First-principles data

As4 Be1 Si2 Sr1 (#82); B1WC; calculated Eg (direct) 0.736 eV